Calculated properties

At the LDA on r²SCAN+rVV10 geometries level, an unsupported 6-cation-layer ZrO2 (-111) slab cleaved from the monoclinic P21/c phase (2x1 slab supercell without adsorbates) (remark: not checked against measurements) shows a surface formation energy (mean of both faces) of 1.29 J m-2, a ΔE vs. bulk monoclinic (P21/c) of 298.6 meV per cation and an absolute vacuum-level difference between the two surfaces of 0.00 eV.
According to r²SCAN on r²SCAN+rVV10 geometries, an unsupported (101) nanosheet comprising 5 cationic layers of t-HfO2 (P42/nmc) (hkl for a 3.6 × 3.6 × 5.2 Å cell, 1 O_ads (peroxo) per 45 Å² cell per side) (remark: not checked against measurements) has a surface formation energy (mean of both faces, relative to the crystal and free O2 at 0 K) of 1.28 J m-2, a relative energy ΔE taking the bulk m-phase (P21/c) and isolated O2 at 0 K as zero of 504.9 meV per cation, an E(parent bulk) − E(monoclinic P21/c bulk) of 147.5 meV per cation, an adsorption energy per O atom as peroxide, relative to the bare film and O2 (negative if favorable) of -0.097 eV and an absolute vacuum-level difference between the two surfaces of 0.00 eV.
At the r²SCAN on r²SCAN+rVV10 geometries level, an unsupported (110) nanosheet comprising 12 cationic layers of t-Hf0.5Zr0.5O2 (P42/nmc) (indices in the a, b, c = 3.6, 3.6, 5.2 Å setting, Hf/Zr alternating plane by plane, adsorbate-free) (remark: not checked against measurements; it may have no barrier to the lower form; only metastable) shows a surface formation energy (mean of both faces) of 1.67 J m-2, a ΔE vs. bulk monoclinic (P21/c) of 342.4 meV per cation and an absolute vacuum-level difference between the two surfaces of 0.20 eV.